Computed values

amorphous In-Ga-Zn oxide (In:Ga:Zn = 5:1:3), O atom (of a hydroxyl; neighbours Zn at 2.02 Å (which has 4 O), Zn at 2.03 Å (4 O), Zn at 2.08 Å (4 O); H at 0.997 Å; 1.0 Å from the defect) at interstitial H (charge +1; as a hydroxyl; nearest metals Zn at 2.3 Å, Zn at 2.4 Å, Zn at 2.6 Å, In at 2.8 Å and Zn at 3.0 Å) | r²SCAN (remark: not checked against measurements; a learned potential made the glass; without the cell's charged background, about 0.2 eV higher per unit of positive charge; with the core hole its sign may differ) | O 1s XPS binding energy shift (initial-state approximation) referenced to the mean of all O sites in the defect-free film: 1.02 eV | defect-induced initial-state shift in the O 1s binding energy of the same atom: 1.58 eV
SrTiO3 glass, reaction Sr-O + NH3 → Sr-NH2 + H-O of one molecule with one Sr-O bond, at one 2.61 Å Sr–O bond chosen for a low-energy product, with the attacked Sr bonded to 8 O and the leaving O bonded to 1 Ti and 3 Sr at 87°, 104° and 159° to the bond | r2SCAN on r2SCAN+rVV10 geometries (remark: barely checked against measurements; a learned potential made the glass; other bonds change too; probably about 0.2 eV too low, to judge by coupled cluster on molecules; the search is unsure in glasses with a metal; the attacked bond doesn't fully break) | E(TS) − E(free molecule) − E(empty glass): 0.73 eV | barrier height from the molecule's lowest-energy configuration adjacent to the bond: 0.26 eV
amorphous gallium-zinc oxide (1:2 Ga:Zn), Zn atom (bonded to 4 O; 3.67 Å from the defect) at an O vacancy with one H 3.8 Å away (charge -1; as H on metal; the missing O was bonded to 2 Ga and 1 Zn; the metals nearest to the vacant site are Zn at 1.7 Å, Ga at 1.8 Å, Zn at 2.1 Å, Zn at 2.4 Å and Zn at 2.8 Å) | r²SCAN (remark: such values missed their lab check; a learned potential made the glass; metals trap two of the electrons, and in HSE06 such forms are almost never as stable as charge +1) | ⁶⁷Zn quadrupole coupling C_Q (eQV_zz/h): -21.2 MHz | quadrupole asymmetry parameter η: 0.52
ordered AlSb0.75As0.25 [P-43m], Sc incorporated on the Al sublattice (Sc_Al), ordered compound, μ_i set to the pure elements | rev-vdW-DF2 with HSE06 band edges (remark: not checked against measurements) | defect formation energy at mid-gap: -0.16 eV | most stable charge state with the Fermi level at midgap: 0.00 e
gas-phase oxidative addition Pt(acac)2 + CH3CH2I → Pt(C2H5)(acac)2I, acac: acetylacetonate | ωB97X-D3(BJ) | reaction entropy change ΔS at 298 K and a pressure of 1 bar: -174.9 J/(mol K) | zero-point vibrational energy contribution to the heat of reaction: 3.4 kJ mol⁻¹
amorphous In-Ga-Zn oxide (In:Ga:Zn = 2:3:1), Ga atom (neighbours O at 1.84, 1.85 and 1.89 Å; H at 1.55 Å; nearest metal Ga at 3.00 Å; 1.55 Å from the defect) at an O vacancy holding two H (charge 0; as two H on metals; the missing O was bonded to 1 In and 2 Ga; nearest metals In at 1.9 Å, Ga at 2.0 Å, Ga at 2.5 Å, Ga at 3.2 Å and Ga at 3.6 Å) | LAK ΔSCF on r2SCAN geometries (remark: not checked against measurements; a learned potential made the glass; includes a lasting rearrangement of the glass) | ΔE_B(Ga 2p) with respect to the pristine-film Ga average: 0.01 eV
unpassivated ZrN(100) surface, etch step *Zr + *NH2 + HBr(g) → *Zr-Br + NH3(g) (HBr turning NH2 into NH3; once the site has reacted with 2 HBr), surface unit cell of 1.36 nm² | r2SCAN+rVV10 (remark: other bonds change too) | zero-point correction to ΔE_r, non-interacting reactants to non-interacting products: 0.08 eV
reaction Ru(cod)(CO)2* → Ru(CO)2* + cod* on Ru(0001), cod: 1,5-cyclooctadiene | harmonic transition-state theory on RPBE//rev-vdW-DF2 (remark: a ligand is bound by another atom than usual; a much lower path may exist; DFT didn't follow the whole path; the saddle is mainly another motion than the bond's breaking) | log10 of the backward rate constant in site⁻¹ s⁻¹ at 300 °C and unit coverages: 1.3
CdTe (cadmium telluride), Na incorporated on the Cd sublattice (Na_Cd) | HSE06 (remark: a further charge may be stable; not checked against measurements) | upper limit of the stable charge-state range: 0.00 e | lowest stable charge state: -1 e
clean (111) surface of rhodium, band of the symmetric N-H stretch of NH2 bonded to two Rh (2 modes per cell) at the reacting site after the step N2H4 → NH2* + NH2* (N2H4 dissociates at its N-N bond), 1.0 nm² supercell | r2SCAN+rVV10 (remark: such values missed their lab check in r2SCAN+rVV10; the product may have lower forms) | intensity-weighted mean harmonic frequency: 3399 cm-1 | Morse-corrected vibrational frequency: 3231 cm-1 | harmonic frequency ω of the deuterated analog (D for H): 2454 cm-1
4H-SiC [P63mc], vanadium (V, which isn't a vacancy) on Si's site next to a vacancy of C, on the hexagonal site of C and the hexagonal site of Si, net spin 2 μB at charge +1 and 1 μB at charge 0 | HISS + one-dimensional multiphonon theory with HSE06 coupling (remark: the spin is unsure; such values missed their lab check badly, and real capture can be far faster) | direct MPE hole capture cross section at room temperature (initial charge 0): 5.6e-21 cm²
hydroxylated (0001) surface of α-Al2O3 with a bridging OH density of 15.3 nm⁻², surface O atom (bonded to 2 Al, and to N of the adsorbate; accepting an H bond from O; level with the adsorbate-free surface's top heavy atom) beside reacted atomic N (turned into NH (with H from the slab, on O)), at a coverage of 0.73/nm² | HSE06 ΔSCF on r2SCAN+rVV10 geometries (remark: its lab check passed, but had no case like this; other products may be lower) | BE(O 1s) relative to E_vac of the surface prior to adsorption (single-line experimental calibration): 536.56 eV | O 1s BE shift from the substrate signal: 2.40 eV
gaseous RuF3, name: ruthenium trifluoride | binary-encounter-Bethe (BEB) theory on G0W0 levels//ωB97X-D3(BJ) (remark: not checked against measurements) | electron-impact TICS at 100 eV: 8.68 Å² | electron-impact TICS at 200 eV: 7.85 Å² | electron-impact TICS at 500 eV: 5.14 Å² | electron-impact TICS at 1000 eV: 3.26 Å²
TiSi (titanium silicide) [Pnma], Sn hopping between interstitial positions, b < c < a | r²SCAN | net atomic charge of Sn from Bader analysis, lowest-energy state: -0.90 e | local magnetic moment on Sn in the most stable configuration: 0 Bohr magnetons | ground-state relaxation volume: 28.3 Å³ | nearest tin-silicon separation in the lowest-energy state: 2.55 angstrom | nearest tin-titanium separation in the lowest-energy state: 2.64 angstrom
amorphous In-Ga-Zn oxide (In:Ga:Zn = 3:1:2), O atom (bonded to 2 In and 2 Zn; to 1 In and 3 Zn without the defect; 2.88 Å from the defect) at an O vacancy (charge +2; the missing O was bonded to 2 In, 1 Ga and 1 Zn; nearest metals In at 1.9 Å, Ga at 2.0 Å, In at 2.6 Å, In at 2.9 Å and Zn at 3.2 Å) | LAK on r2SCAN geometries (remark: such values missed their lab check; a learned potential made the glass; includes a lasting rearrangement of the glass) | ¹⁷O NMR quadrupolar coupling parameter C_Q: -1.79 MHz
amorphous In-Zn oxide (In:Zn = 5:1), O atom (bonded to 3 In; to 4 In without the defect; 3.31 Å from the defect) at interstitial H (charge -1; as a hydroxyl; nearest metals Zn at 2.4 Å, In at 2.6 Å, In at 2.9 Å, In at 3.0 Å and In at 3.0 Å) | HSE06 on r2SCAN geometries (remark: such values missed their lab check; a learned potential made the glass; the structure isn't a minimum in HSE06; it may ionize in a larger cell; metals trap two of the electrons, and in HSE06 such forms are almost never as stable as charge +1; includes a lasting rearrangement of the glass) | ¹⁷O NMR quadrupolar coupling parameter C_Q: 4.11 MHz
the gas-phase dissociative ionization e⁻ + Cr(C2H4)(CO)4 → Cr(C2H4)(CO)3⁺ + CO + 2 e⁻ | B2GP-PLYP-D3(BJ)//ωB97X-D3(BJ) (remark: not checked against measurements; a ground state's spin is unsure) | thermochemical reaction threshold ΔE(0 K): 9.35 eV
CH3CHOH adsorbed on the Mo(110) surface precovered with 4.5 × 10^14 N(CH3)2/cm², 1.12 nm² surface supercell | rev-vdW-DF2 (remark: this method missed its lab check on clean surfaces; the layer rearranges into a higher form than its reference, and a lower one may exist) | formation energy w.r.t. CH4(g) + H2O(g) + H2(g): 1.84 eV | weakening of adsorption relative to the clean surface (positive if weaker): 0.85 eV
bare hexagonal La2O3(0001), F atom (in C4F3; bonded to C; F-C 1.33 Å) of reacted hexafluorobutadiene (split into 3 × F (on La) and C4F3 (on La and O)), coverage 0.83 per nm² | r2SCAN ΔSCF on r2SCAN+rVV10 geometries (remark: its lab check passed, but had no case like this; other products may be lower; a little less sure, as it converged slowly) | BE(F 1s) relative to E_vac of the surface prior to adsorption (single-line experimental calibration): 692.68 eV
Ni in place of Si at the Σ = 5 (310) symmetric tilt grain boundary (tilt axis [001]) in fluorite CoSi2, area per solute atom of 0.89 nm² | PBEsol (remark: not checked against measurements) | E_seg,min (from a substitutional site in bulk CoSi2, negative if bound): -1.44 eV
Si, defect pair of substitutional Au and interstitial Li (Au_Si–Li_i), μ_tot(q = -1) = 1 μB, μ_tot(q = -2) = 0 μB | DD-r2SCAN (remark: the carrier changes its orbital on the way; such barriers missed their lab check, and real ones can be far lower) | classical barrier to electron trapping by the defect in charge state -1, from configuration-coordinate curves: 0.01 eV | Marcus activation energy for electron capture by the defect in charge state -1: 0.01 eV
reaction Si2H6* + F* → SiH3SiH2* + HF* on Si-terminated MnP-type RhSi(011) (axes b < a < c) precovered with 10.1 F per nm², 1.58 nm² surface supercell | harmonic transition-state theory on r2SCAN+rVV10//rev-vdW-DF2 (remark: the same calculation in rev-vdW-DF2 missed its lab check on clean surfaces' barriers; the surface itself rearranges; an adsorbed state may be short-lived; the layer has a lower arrangement that the search missed; the barrier may be too high, as the path starts above the reactants' lowest state; the layer rearranges into a lower form than its reference; may include a further rebuilding of the surface; a lower path, on which other bonds change too, may exist) | log10 of the forward reaction rate per site in s⁻¹ at unit coverages and 200 °C: -19.9 | log10 of the forward reaction rate per site in s⁻¹ at unit coverages and 300 °C: -14.1 | log10 of the forward reaction rate per site in s⁻¹ at unit coverages and 400 °C: -10.0
amorphous In-Ga-Zn oxide (In:Ga:Zn = 1:2:1), O atom (neighbours Ga at 1.87 Å (which has 5 O), Ga at 1.88 Å (3 O), In at 2.08 Å (5 O); 2.57 Å from the defect) at an O vacancy (charge 0; the missing O was bonded to 1 In and 2 Ga; nearest metals Ga at 1.6 Å, Ga at 1.6 Å, In at 2.9 Å, Ga at 3.1 Å and Zn at 3.1 Å), 1 eV broadening, energy scale calibrated to ZnO's measured peak | r2SCAN with a full core hole (remark: not checked against measurements; a learned potential made the glass) | O K-edge absorption cross section at the 1st of 3 peaks: 1.03 Mb | peak absorption cross section at the oxygen K edge (2nd peak out of 3): 1.08 Mb | σ_peak (O K-edge XAS, peak 3 of 3): 0.31 Mb
a-SiO2 with an areal fluorine density of 4.1×10¹⁴ cm⁻², ligand transfer F* + CCl4 → Cl* + CFCl3, which hands Cl to a top Si atom (originally bonded to 3 O and 1 F), surface unit cell of 1.45 nm² | r2SCAN+rVV10 (remark: one patch of a glass that a learned potential made; the saddle covers only part of the step; the saddle may be that of another motion; the surface is metastable, as it has a lower form) | QTAIM charge of the reacting Si atom in the transition state: 3.32 e | QTAIM charge of the reacting F atom in the transition state: -0.88 e | QTAIM charge of the reacting C atom in the transition state: 0.53 e | QTAIM charge of the reacting Cl atom in the transition state: -0.79 e